DFT results

We ran r2SCAN on Sr2Pd6ZnB (space group R-3m) and found that its mean net atomic charge of Sr from Bader analysis is 1.39 e, its mean net atomic charge of Pd from Bader analysis is -0.52 e, its mean net atomic charge of Zn from Bader analysis is 0.13 e and its mean net atomic charge of B from Bader analysis is 0.21 e. We ran r2SCAN on HfCrCo4 (space group F-43m) and found that its net magnetic moment μ is 1.60 μB/atom. When SrMg8Al4 (space group I4/mmm) is calculated with r2SCAN, the lightness in the CIE L*a*b* color space is 91, the redness (a*) is 0.00, the CIELAB b* is -1 and the C* value in CIELAB color space is 1. When TiNiZnAl (space group F-43m) is calculated with r2SCAN, the N(EF) is 0.46 per eV per atom. When PtZn2Al (space group Pmmn) is calculated with r2SCAN, the mean atoms-in-molecules (AIM) basin volume for Pt is 24.3 Å³, the mean atoms-in-molecules (AIM) basin volume for Zn is 12.7 Å³ and the mean atoms-in-molecules (AIM) basin volume for Al is 7.2 Å³. When RbKZrBr6 (space group P-31c) is calculated with r2SCAN+rVV10, the Zr–Br nearest-neighbor distance is 2.64 Å, the K–Br nearest-neighbor distance is 3.25 Å and the Rb–Br nearest-neighbor distance is 3.38 Å. When NaYbP2S6 (space group P-1) is calculated with r2SCAN, the 5d-projected local density of states at the Fermi level per eV per ytterbium atom is 0.063, the 4f-projected local density of states at the Fermi level per eV per ytterbium atom is 2.95, the 3p-projected local density of states at the Fermi level per eV per phosphorus atom is 0.034 and the 3p-projected local density of states at the Fermi level per eV per sulfur atom is 0.34. When Y4Mg5Zr (space group P4/mmm) is calculated with r2SCAN, the volume is 26.6 Å³ per atom. We ran HSE06 on NaTlIn2Cl4 (space group P2/m) and found that its calculated direct band gap is 1.95 eV, its calculated band gap with SOC is 1.82 eV and its calculated smallest same-k valence-to-conduction gap with SOC is 1.88 eV. We ran r2SCAN shifted to the HSE06 gap on Cs2NdHoO4 (space group P-3m1) (remark: 4f levels left out) and found that its energy at which direct absorption first reaches 1 per micrometre is 4.38 eV, its calculated blueshift of the absorption onset from the bandgap is 0.19 eV, its energy at which direct absorption first reaches 10 per micrometre is 5.43 eV, its absorption coefficient at 589 nm from direct transitions is 0.00 per μm and its limiting efficiency of a 0.5-micrometre-thick solar cell based on the direct absorption spectrum is 0.0 %. We ran r2SCAN+rVV10 on C6H16GeI2P2 (space group P-1) and found that its electron effective mass mn* (density of states) is 1.5 m_e, its effective DOS Nc (T = 300 K) is 4.5e+19 cm⁻³, its energy difference between the first and second conduction bands is 0.25 eV, its hole eff. mass is 4.6 m_e, its density of states effective mass of holes is 5.6 m_e and its effective DOS Nv (T = 300 K) is 3.4e+20 cm⁻³. We ran HSE06 on CuZnP2O7 (space group P-1) and found that its calculated direct band gap is 4.20 eV. We ran r2SCAN on RbCa2ReN4 (space group Pmn21) and found that its distance to the convex hull is 0.0 meV/atom, its cohesive energy is 4.84 eV per atom, its calculated density is 4.69 g/cm3 and its formation energy E_f calculated with spin–orbit coupling (SOC) is -0.884 eV per atom. When Rb2CoCl5 (space group P2/m) is calculated with r2SCAN+U+rVV10, the mean net atomic charge of Rb from Bader analysis is 0.88 e, the mean net atomic charge of Co from Bader analysis is 1.30 e and the mean net atomic charge of Cl from Bader analysis is -0.61 e. When Y4RuRh2 (space group I4/mmm) is calculated with r2SCAN, the Y–Rh nearest-neighbor distance is 2.95 Å and the Y–Ru nearest-neighbor distance is 2.95 Å. We ran r2SCAN on Sr8Mg2In (space group Imm2) and found that its calculated density is 2.94 g/cm3.